DFT results

When a GeSiN2O(001) slab [P21] (9.6 Å film) is calculated with GGA-PBEsol, the electron affinity is 3.85 eV.

When a zinc blende beryllium sulphide(110) slab [F-43m] (20.7 Å film) is calculated with GGA-PBE, the electron affinity is 3.61 eV.

When a Mg2SSe(11-20) slab [R3m] (6.2 Å film) is calculated with PBEsol+D3(BJ), the electron affinity is 3.07 eV.

We ran PBE+D4 on a freestanding sheet of AlBP2 and found that its electron affinity is 3.68 eV.

When a (010) slab of InGaAl2N4 (indium gallium aluminum nitride) [Cm] (4.8 Å film) is calculated with PBE0@PBE, the electron affinity is 3.54 eV.

We ran DFT-LDA on a θ-aluminum oxide(001) slab [C2/m] (16.5 Å film) and found that its electron affinity is 4.22 eV. As measured, Al2O3 (amorphous) has an electron affinity of 3 eV.

When a (110)-cut slab of cadmium telluride (about 9 Å thick, with S for the outermost Te) is calculated with GGA-PBE, the electron affinity is 4.57 eV.

We ran DFT-LDA on a freestanding sheet of antimony triselenide [Pnma] (2 layers) and found that its electron affinity is 4.55 eV. When Sb2Se3 (Pnma) is measured, the electron affinity is 4.15 eV.

When a freestanding sheet of β-gallium(II) selenide (1 layer) is calculated with HSE, the electron affinity is 3.39 eV. In the lab, GaSe (phase not stated) shows an electron affinity of 3.35 eV.

When the (110) surface of YSc2N3 [I4/mmm] (4.6 Å film) is calculated with r²SCAN, the electron affinity is 2.25 eV.

When a rutile-type silicon dioxide(001) slab (12.1 Å film) is calculated with GGA-PBE, the electron affinity is 4.26 eV. In the lab, SiO2 (amorphous) shows an electron affinity of 0.9 eV (298 K).

When a Ga2Al3PSb4(11-20) slab [R3m] (4.2 Å film) is calculated with GGA-PBEsol, the electron affinity is 3.76 eV.